{"formula": "TiTaRu₂", "sg": "P4/mmm", "case": "+2% equibiaxial strain in (110), other strain components zero", "xc": "DFT (PBEsol)", "mean nearest-neighbour (NN) spacing [Å]": 2.680, "d_min(Ti–first shell) [Å]": 2.663, "longest Ti–neighbour distance in the first coordination sphere [Å]": 2.698}
{"formula": "Ca2ZrSnO6", "sg": "P4/mmm", "case": "on the lattice of Sr2ZrSnO6", "xc": "DFT (PBEsol)", "mean nearest-neighbour (NN) spacing [Å]": 2.199, "mean distance between the calcium site and the 12 closest atoms [Å]": 2.893}
{"formula": "ordered Hf₀.₅Zr₀.₂₅Ti₀.₂₅O₂", "sg": "Cmm2", "case": "-3% axial strain along [100] at fixed cross-section", "xc": "DFT (PBE)", "mean nearest-neighbour (NN) spacing [Å]": 2.002, "d_min(Hf–first shell) [Å]": 2.019, "longest Hf–neighbour distance in the first coordination sphere [Å]": 2.111}
{"formula": "demicheleite-(Cl) (BiSCl)", "sg": "Pnma", "case": "+1% equibiaxial strain in (001), other strain components zero", "xc": "r²SCAN+D3(BJ)", "mean nearest-neighbour (NN) spacing [Å]": 2.707, "d_min(Cl–first shell) [Å]": 2.904, "longest Cl–neighbour distance in the first coordination sphere [Å]": 2.904}
{"formula": "MgZn₅O₆", "sg": "P3m1", "case": "+3% equibiaxial strain in (101̄0), other strain components zero", "xc": "DFT (PBEsol)", "mean nearest-neighbour (NN) spacing [Å]": 2.008, "d_min(Mg–first shell) [Å]": 1.996, "longest Mg–neighbour distance in the first coordination sphere [Å]": 2.034}
{"formula": "Sb₆STe₈", "case": "two-dimensional (2D) nanosheet, in-plane εxx = εyy = +2.4%", "xc": "DFT (PBEsol)", "mean nearest-neighbour (NN) spacing [Å]": 2.995, "geometric thickness (center to center of the outermost atoms) [Å]": 7.088, "d_min(Sb–first shell) [Å]": 2.948, "longest Sb–neighbour distance in the first coordination sphere [Å]": 3.137}
{"formula": "Ti4Al2CN", "sg": "P-3m1", "case": "-1.5% uniaxial strain along [1-100], other dimensions held", "xc": "DFT (PBEsol)", "mean nearest-neighbour (NN) spacing [Å]": 2.249, "d_min(Ti–first shell) [Å]": 2.055, "longest Ti–neighbour distance in the first coordination sphere [Å]": 2.078}
{"formula": "hexagonal Ag₂O", "case": "+4.5% equibiaxial strain in (0001), other strain components zero", "xc": "r2SCAN meta-GGA", "mean nearest-neighbour (NN) spacing [Å]": 2.366, "d_min(Ag–first shell) [Å]": 2.366, "longest Ag–neighbour distance in the first coordination sphere [Å]": 2.366}